First-principles data

At the PBE+D3 level, monoclinic PbGe3Si2N8 (Pm) (remark: doubtful) shows a reciprocal of the direction-averaged inverse hole effective mass of 2.572 m0.

At the PBE+D3 level, rhombohedral sodium lanthanum oxide (R-3m) shows a reciprocal of the direction-averaged inverse hole effective mass of 1.264 m0.

According to LDA, rhombohedral Ti2Pd2AlP (R3m) has a reciprocal of the direction-averaged inverse hole effective mass of 0.707 m0.

According to r²SCAN, monoclinic Cd3HgZn2Te6 (Cm) has a reciprocal of the direction-averaged inverse hole effective mass of 0.204 m0.

At the mBJ level, trigonal Ga2AlP2N (P3m1) shows a reciprocal of the direction-averaged inverse hole effective mass of 0.334 m0.

According to PBE, rhombohedral Li2TaAsO6 (R-3) has a reciprocal of the direction-averaged inverse hole effective mass of 2.516 m0.

According to PBE+D3(BJ), ZnSn3O4 (I4mm) (+1% uniaxial strain along [001]) has a reciprocal of the direction-averaged inverse hole effective mass of 1.162 m0, an energy relative to the unstrained structure of 0.042 meV per atom and an axial stress under uniaxial loading (tensile positive) of 0.330 GPa.

At the LDA+U level, orthorhombic Ba2ZrTiO6 (Amm2) (remark: doubtful) shows a reciprocal of the direction-averaged inverse hole effective mass of 1.329 m0.

According to WC, trigonal Cu2InGaO4 (P-3m1) (remark: doubtful) has a reciprocal of the direction-averaged inverse hole effective mass of 3.211 m0.

According to RPBE, trigonal carborundum (P3m1) (+2% uniaxial strain parallel to [0001]) has a reciprocal of the direction-averaged inverse hole effective mass of 0.611 m0. As measured, unstrained SiC (α, hexagonal, P63mc) has a hole mass of 1 m_e.

According to r²SCAN, monoclinic CSi2O6 (C2) has a reciprocal of the direction-averaged inverse hole effective mass of 2.799 m0, an isotropic shear modulus μ (Hill approximation) of 68.86 GPa, a VRH Young's modulus of 164.5 GPa, a ν_VRH of 0.194 and a speed of sound (longitudinal, polycrystalline) of 7.839 km/s.

At the PBEsol level, trigonal MgZn5O6 (P3m1) (+2% (0001) biaxial strain, out-of-plane dimension fixed) (remark: doubtful: the differences between the cells may be largely numerical noise or rounding) shows a reciprocal of the direction-averaged inverse hole effective mass of 0.545 m0.

According to optB88-vdW, tetragonal HfSn3O8 (I-42m) (remark: doubtful) has a reciprocal of the direction-averaged inverse hole effective mass of 1.737 m0.

At the rev-vdW-DF2 level, orthorhombic SnGeSe2 (Pmc21) (+1% uniaxial strain parallel to [100]) shows a reciprocal of the direction-averaged inverse hole effective mass of 0.362 m0, an energy relative to the unstrained structure of 0.364 meV per atom and an axial stress under uniaxial loading (tensile positive) of 0.471 GPa.

According to r²SCAN+rVV10, tetragonal ScPb2SbO6 (P4/mmm) has a reciprocal of the direction-averaged inverse hole effective mass of 0.625 m0, an isotropic shear modulus μ (Hill approximation) of 91.58 GPa, a VRH Young's modulus of 231.8 GPa, a second-order elastic constant C11 of 280.2 GPa and a second-order elastic constant C12 of 113.5 GPa.

According to PBE, tetragonal Rb2FBr (P4/mbm) (+0.5% uniaxial strain parallel to [100]) (remark: doubtful) has a reciprocal of the direction-averaged inverse hole effective mass of 1.124 m0.

At the PBEsol level, rhombohedral KPCO (R3m) shows a reciprocal of the direction-averaged inverse hole effective mass of 1.522 m0.

According to PBE+D3(BJ), vacancy-ordered double perovskite caesium hexachloroplumbate(IV) (+2.25% uniaxial strain parallel to [111]) (remark: doubtful) has a reciprocal of the direction-averaged inverse hole effective mass of 2.160 m0.

According to PBE, orthorhombic manganese metatitanate (Imma) (remark: not the ground state; doubtful) has a reciprocal of the direction-averaged inverse hole effective mass of 1.831 m0.

According to PBEsol, trigonal lithium aluminum disulfide (P3m1) (remark: doubtful) has a reciprocal of the direction-averaged inverse hole effective mass of 0.929 m0.

At the PBE level, trigonal HgMg3S2Se2 (P3m1) shows a reciprocal of the direction-averaged inverse hole effective mass of 0.423 m0.

At the PBEsol level, hexagonal W3MoSe8 (P-6m2) (+0.5% biaxial strain parallel to (0001)) shows a reciprocal of the direction-averaged inverse hole effective mass of 0.835 m0.

At the rev-vdW-DF2 level, trigonal ScGe2SbS5 (P3m1) (+1% biaxial strain parallel to (0001)) (remark: doubtful) shows a reciprocal of the direction-averaged inverse hole effective mass of 1.268 m0.

At the vdW-DF2 level, ZrSeS (P3m1) (on the lattice of SnSeS) shows a reciprocal of the direction-averaged inverse hole effective mass of 1.031 m0.